First-principles data

| formula | case | theory | remark | result |
|---|---|---|---|---|
| dissociation of adsorbed (CH3)2NNH2 into adsorbed N(CH3)2 and NH2 on Ru(0001) with 1.9 cyclopentadienyl (Cp) per nm² already adsorbed | surface cell area 1.59 nm² | r2SCAN+rVV10//rev-vdW-DF2 | the same calculation in rev-vdW-DF2 missed its lab check on clean surfaces' barriers | activation energy (E$_a$) relative to the adsorbed reactant state 0.49 eV |
| the reaction HCN* → CN* + H* on Al-terminated NiAl(100) | - | rev-vdW-DF2 | this method missed its lab check | activation energy (E$_a$) relative to the adsorbed reactant state 1.22 eV; transition-state energy relative to the gas-phase reactant -1.23 eV |
| dissociation of adsorbed CH$_3$CH(CH$_3$)OH into adsorbed CH$_3$CH(CH$_3$)O and H on CO-precovered Mo(110) (10.7 CO per nm²) | slab area 1.12 × 10⁻¹⁴ cm² per cell | RPBE//rev-vdW-DF2 | the reactant is unbound in this method, so this means little | activation energy (E$_a$) relative to the adsorbed reactant state 2.57 eV |
| reaction Rh(EtCp)(cod)* → Rh(cyclo[CCH2CH2CHCHCH2CH2CH])(EtCp)* + H* on Rh(211) precovered with 7.9 NH per nm² | 1.78 nm² cell, cod: 1,5-cyclooctadiene | rev-vdW-DF2 | this method missed its lab check on clean surfaces' barriers | activation energy (E$_a$) relative to the adsorbed reactant state 0.65 eV |